## splitting of Si3H8* into SiH3SiH2* and SiH3* on the silicon-terminated (110) face of Mo3Si already carrying 8.9 adsorbed chlorine atoms per square nanometer, 1.35 nm² cell
r2SCAN+rVV10//rev-vdW-DF2 results
remark: not checked against measurements; the layer rearranges into a higher form than its reference, and a lower one may exist
reaction energy relative to isolated adsorbed species, without coadsorbate interactions: 1.53 eV

## monolayer MoTe2 with an adsorbed Al_4 cluster, lowest form found, unreacted with the surface
PBEsol results
remark: the same calculation in r2SCAN+rVV10 missed its lab check
E_b = [n E_adatom/slab − E_cluster/slab − (n − 1) E_slab]/n: 0.72 eV
adatom detachment energy (one atom, final state an isolated adatom): 1.60 eV
formation energy per atom relative to the bulk metal: 1.52 eV
cohesive energy per atom of the adsorbed cluster, including its bonding to the surface, vs. free atoms (positive = bound): 2.29 eV
energy to split into supported clusters of 2 and 2 atoms: 1.88 eV

## W substituting for Si at the Σ9 (221)[1-10] symmetric tilt grain boundary in fluorite CoSi2, 2.36 solute atoms per nm²
r2SCAN results
remark: the solute changed the boundary's structure
minimum W-Si distance: 2.54 angstrom
minimum W-Co distance: 2.58 angstrom
net Bader charge of the W solute atom: 0.51 e
expansion normal to the boundary relative to the clean boundary: -0.13 angstrom

## zincblende SiGe, vanadium in an interstitial position, an ordered alloy, charge +2, spin 3/2, about Td symmetry, nucleus: Si with 4 Ge at 2.40 Å, 6.07 Å from the atom with the most spin, mean of 12 alike
HSE06 results
remark: the isotropic part lacks core polarization
smallest-magnitude principal value of the ²⁹Si hyperfine tensor: -0.72 MHz
intermediate-magnitude principal value of the ²⁹Si hyperfine tensor: -0.76 MHz
²⁹Si A-tensor eigenvalue of greatest magnitude: -1.24 MHz

## zincblende CdTe, vacancy-mediated P diffusion on the Te sublattice, path: the lowest for long-range travel, charge +1
PBEsol results
remark: not checked against measurements
migration barrier: 1.64 eV
volume of migration, defined as +∂E_m/∂p: -26.9 Å³
strain derivative of the migration barrier for biaxial strain in the (001) plane (tensile positive), minimum over orientations: -35 meV/%
maximum ∂E_m/∂ε_biax over orientations, (001) plane, tensile strain positive: 173 meV/%
min. dE_m/dε over orientations (uniaxial stress ∥ [110], tensile ε > 0): -21 meV/%
largest (most positive) strain coefficient of the migration energy among orientations, under uniaxial tension along [110]: 92 meV/%

## beta-Ga2O3, Fe at the Ga position next to Mg at the Ga position (FeGa–MgGa), charge -1, spin 5/2, on the Ga site with 6 O at a mean 2.00 Å and the Ga site with 6 O at a mean 2.00 Å, about C1 symmetry, nucleus: O with 2 Ga at 1.83 to 1.84 Å and 1 Fe at 1.98 Å, 1.98 Å from the atom with the most spin
PBEsol on HSE06 geometries results
Fermi contact hyperfine coupling a_iso of ¹⁷O: -17.1 MHz
anisotropic ¹⁷O hyperfine coupling constant b (A∥ = a + 2b): -1.59 MHz
e²qQ/h for ¹⁷O: 5.57 MHz
N↑ − N↓ in the atom's Voronoi cell: 0.131 electrons

## clean amorphous HfO2 after replacing O with 2 Br at 0.8 nm⁻², recoil ejection of Br from the surface, kick along the outward normal to the Br atom, which has 2 Br-Hf bonds to the surface and lies 0.40 Å below the highest atom, 1.19 nm² cell at 0 K, one trajectory after a recoil of 6.696 eV
r2SCAN molecular dynamics results
remark: the fragment may still share charge with the slab where its flight was stopped; a learned potential made the glass
atomic-sphere magnetic moment of the Br at t = 116.64 fs: 0.00 μ_B
atomic-sphere magnetic moment of the Br at t = 140.64 fs: 0.18 μ_B

## amorphous gallium-zinc oxide (1:5 Ga:Zn), O atom (bonded to 1 Ga and 3 Zn; 2.90 Å from the defect) at an O vacancy (charge +2; the missing O was bonded to 2 Ga and 1 Zn; nearest metals Ga at 2.1 Å, Zn at 2.6 Å, Zn at 3.0 Å, Ga at 3.3 Å and Zn at 3.4 Å)
r2SCAN results
remark: such values missed their lab check; a learned potential made the glass; the sign means little, as η is near 1
NQCC C_Q for ¹⁷O: -2.99 MHz
η_Q: 0.93

## Nd-doped rutile TiO2 with 1 Nd replacing Ti and 1 interstitial H per 16 formula units, lowest arrangement found, stress-free, space group P1, the ideal rutile cell's axes a ≤ b
PBEsol on r2SCAN+rVV10 geometries results
remark: not checked against measurements; the rutile cell is partly reconstructed; the rutile cell can't hold a distortion that may lower it
⟨Z*_aa⟩ of Ti: 5.92 e
average Born effective charge of Ti along the b axis: 5.92 e
site-averaged BEC of Ti along c: 7.13 e
⟨Z*_aa⟩ of Nd: 4.38 e
average Born effective charge of Nd along the b axis: 4.34 e
site-averaged BEC of Nd along c: 4.86 e

## (0001) face of AlN with three quarters of its outermost aluminum atoms bound to OH and the remainder to H2O, reacted acetic acid (split into C2H3O2 (on Al) and H (on O)), coverage 1.00 per nm²
r2SCAN on r2SCAN+rVV10 geometries results
remark: the slab has an unscreened polarization field; the surface is metastable, as it has a lower form; other products may be lower
adsorbate-induced vacuum level shift relative to the adsorbate-free surface: 0.24 eV

## amorphous indium-zinc oxide (1:2 In:Zn), In atom (with a share of the trapped electrons; neighbours O at 2.11, 2.16 and 2.39 Å; nearest metal In at 3.10 Å; 3.88 Å from the defect) at an O vacancy holding one H (charge -1; as H on metal; the missing O was bonded to 2 In and 2 Zn; nearest metals Zn at 1.9 Å, In at 2.1 Å, Zn at 2.4 Å, In at 2.5 Å and Zn at 2.9 Å)
r2SCAN ΔSCF results
remark: not checked against measurements; a learned potential made the glass; it may ionize in a larger cell; metals trap two of the electrons, and in HSE06 such forms are almost never as stable as charge +1; includes a lasting rearrangement of the glass; without the cell's charged background, about 0.2 eV higher per unit of positive charge
In 3d core-level shift (CLS) from the mean In binding energy in the pristine film: -0.61 eV

## the aqueous cleavage of the Si-N bond of SiF3-NHSi(CH3)3 (a cluster model of SiCN) by HF2⁻, 3 further explicit waters, etchant at 1 mol/L, associative path
LC-ωPBE-D3(BJ)/SMD//B3LYP-D4 results
remark: this method missed its lab check
ΔG(separated reactants → reactant complex) at 25 °C: 34.7 kJ/mol
ΔG(INT1, adduct) at 25 °C relative to separated reactants: -6.4 kJ/mol
free energy at 25 °C of the second activated complex (2 hydrogen transfers) relative to the sum of the individual reactant free energies: 6.8 kJ/mol
Gibbs free energy of the second intermediate (adduct) relative to the separated reactants at 25 °C: -13.7 kJ/mol
Gibbs energy ΔG of transition state 3 (silicon–oxygen bond formation) at 25 °C with respect to the reactants at infinite separation: -9.5 kJ/mol
Gibbs free energy of the third intermediate (adduct) relative to the separated reactants at 25 °C: -44.3 kJ/mol